Computed values

crystal & case & theory & remark & result \\
\hline
an O vacancy in amorphous InGaZnO4 of low density (4.75 g/cm³) & 168-atom sample no. 1 & HSE06 & a learned potential made the glass; not checked against measurements & effective long-range hopping barrier with the deepest site as energy zero, charge +2 1.52 eV \\
hydroxylated (101) face of α-cristobalite (SiO2) bearing 4.9 Q³ silanols per nm² & etch step (*O)HfF3 + HCl(g) → *OH + HfClF3(g) (HCl breaking the last Hf-O back bond; once the site has reacted with 2 HF; Hf in place of the reacting Si atom; the site also has a dative bond to *OH), computational cell spanning 1.63 nm² in the surface plane & RPBE//r2SCAN+rVV10 & r2SCAN+rVV10 missed its lab check on barriers; a higher saddle may lie on the way; the products lie above the transition state; the reference surface relaxed to a lower form; the saddle covers only a later part of the step & ΔE‡ relative to the adsorbed reactants 0.68 eV; ETS (relative to separated reactants) 0.98 eV; overall reaction barrier, taken as the greatest climb from any state to a later one on the energy profile including desorption 0.98 eV \\